With DFT-HSE06, we obtain for germanium substituting for phosphorus (Ge(P)) in Li5PS (#123) (1 out of 8) (remark: doubtful: the moment doesn't fit the electron count, so bands are partly filled on this k-mesh) a calculated largest spacing between adjacent energy levels near the Fermi level of 1.395 eV, a calculated ε(lowest unoccupied) − ε(highest occupied) of 0.000 eV, a total spin moment per cell of 0.500 μB and a maximum spin magnetic moment on a single atom of 0.104 μB.

Calculations on palladium substituting for aluminum (Pd(Al)) in Al6Ge5 (#167) (1 out of 24) with r2SCAN+rVV10 yield a calculated largest spacing between adjacent energy levels near the Fermi level of 0.207 eV and a calculated ε(lowest unoccupied) − ε(highest occupied) of 0.000 eV.